Calculated properties

r²SCAN+rVV10 gives the reaction Al-O + H2S → Al-SH + H-O of one molecule with one Al-O bond in glassy LaAlO$_3$ (final state for a typical Al–O bond (1.76 Å), Al coordinated by 4 O, leaving O coordinated by 2 Al and 1 La, angles to the bond 120° and 134°) (remark: a learned potential made the glass; other bonds change too; the molecule falls apart with no barrier; the attacked bond doesn't fully break) an internuclear distance r between the attacked aluminum and the leaving oxygen of 1.87 Å, an internuclear distance r between the attacked aluminum and the sulfur of the attacking molecule of 2.71 Å, a S(molecule)–H(transferred) distance of 3.11 Å and an O(leaving)–H(transferred) distance of 0.99 Å. r²SCAN+rVV10 gives the reaction Al-O + NH3 → Al-NH2 + H-O of one molecule with one Al-O bond in glassy Al$_2$SiO$_5$ (at a 1.8 Å Al–O bond taken as representative, attacked Al coordinated to 4 O, leaving O to 1 Si and 2 Al at angles of 92° and 138° to the bond, IS with the molecule adjacent) (remark: a learned potential made the glass; other bonds change too) an internuclear distance r between the attacked aluminum and the leaving oxygen of 1.88 Å, an internuclear distance r between the attacked aluminum and the nitrogen of the attacking molecule of 2.09 Å, a N(molecule)–H(transferred) distance of 1.03 Å and an O(leaving)–H(transferred) distance of 2.57 Å.